Calculations on trigonal In5SbSe9 (P31m) with HSE06+D3(BJ) yield a theoretical min. direct gap of 1.624 eV.

With r²SCAN, we obtain for triclinic Cu2HPSe4 (P1) (on the lattice of Cu2HPS4) a theoretical min. direct gap of 1.135 eV.

Calculations on C6H6IP (P21/m) (-1.6% uniaxial strain along [010]) with r²SCAN+rVV10 yield a theoretical min. direct gap of 3.111 eV.

Calculations on NaHCl2 (Pnnm) (+4.5% uniaxial strain along [010], other dimensions held) with GW (G0W0@PBEsol) yield a theoretical min. direct gap of 8.188 eV.

Calculations on monoclinic Sr2GeO2S2 (C2/m) (on the lattice of Sr2SnO2S2) with HSE yield a theoretical min. direct gap of 3.064 eV.

With evGW0@PBEsol, we obtain for cubic Cs2InBiI6 (cesium indium bismuth iodide) (Fm-3m) (+3% biaxial strain in the (111) plane) a theoretical min. direct gap of 1.148 eV.

With HSE, we obtain for a nanosheet of ScSb3Se4Te2 (+3% uniaxial strain in its plane, at right angles to a shortest lattice vector) a theoretical min. direct gap of 1.717 eV.

With evGW0@r²SCAN, we obtain for C8H26Al2N4 (P-1) a theoretical min. direct gap of 6.579 eV.